orthorhombic TiVCr2N4 in Pmm2 (P = 3 GPa) was studied in DFT-PBEsol (remark: doubtful), where its longest distance from Cr to its first shell of neighbours equals 2.054 Å and its change in volume equals -1.047 %.
Within DFT-PBEsol, orthorhombic CrSb2 (chromium diantimonide) in Pnn2 (uniaxial strain ∥ [100]: +2%) is found to have a longest distance from Cr to its first shell of neighbours of 2.695 Å and a mean transverse strain of -0.628 %.
Within DFT-r2SCAN, monoclinic MoCrSb4 in Cm (+2.4% isotropic strain within the (001) plane) is found to have a longest distance from Cr to its first shell of neighbours of 3.091 Å and a strain normal to the (001) plane of -1.484 %.
triclinic Cr4Al11 in P-1 was studied in DFT-r2SCAN, where its longest distance from Cr to its first shell of neighbours equals 3.062 Å.
Within rev-vdW-DF2, monoclinic CrPTe3 in C2/m (+2% isotropic strain within the (001) plane) is found to have a longest distance from Cr to its first shell of neighbours of 2.732 Å and a strain normal to the (001) plane of -2.082 %.
Within DFT-r2SCAN, orthorhombic Ta11Cr in Cmmm (P = 4 GPa) is found to have a longest distance from Cr to its first shell of neighbours of 2.780 Å and a change in volume of -1.866 %.
NbMoCr3C2 in Cm (-1% uniaxial strain along [001]) was studied in DFT-r2SCAN, where its longest distance from Cr to its first shell of neighbours equals 2.361 Å and its mean transverse strain equals 0.354 %.
Within DFT-PBEsol, CrMnAs2 in Pmn21 (+0.5% biaxial strain in the (100) plane) is found to have a longest distance from Cr to its first shell of neighbours of 2.887 Å and a strain normal to the (100) plane of -0.532 %.
Within DFT-PBEsol, Cr3Au5 in Cmmm (-3% biaxial strain in the (001) plane) (remark: not the ground state) is found to have a longest distance from Cr to its first shell of neighbours of 3.168 Å and a strain normal to the (001) plane of 3.671 %.
triclinic Ca2CrP3 in P-1 (-3% isotropic strain within the (001) plane) was studied in DFT-r2SCAN, where its longest distance from Cr to its first shell of neighbours equals 2.225 Å and its strain normal to the (001) plane equals 1.853 %.
Within DFT-PBEsol, CrTe2 in Pnnm (remark: not the ground state) is found to have a longest distance from Cr to its first shell of neighbours of 2.639 Å.
Within DFT-r2SCAN, monoclinic Mo5Cr in C2/m (uniaxial strain ∥ [010]: +1%) is found to have a longest distance from Cr to its first shell of neighbours of 2.677 Å and a mean transverse strain of -0.242 %.
Within DFT-r2SCAN, monoclinic Cr3WTi2C6 in C2/m (uniaxial strain ∥ [010]: -3%) is found to have a longest distance from Cr to its first shell of neighbours of 2.123 Å and a mean transverse strain of 0.738 %.
monoclinic Sc2Cr2CSi2 in C2/m (P = 16 GPa) was studied in DFT-r2SCAN, where its longest distance from Cr to its first shell of neighbours equals 1.840 Å and its change in volume equals -8.280 %.
Cr3Fe5 in Cmmm (+1% biaxial strain in the (001) plane) was studied in DFT-PBEsol (remark: doubtful), where its longest distance from Cr to its first shell of neighbours equals 2.513 Å and its strain normal to the (001) plane equals -1.194 %.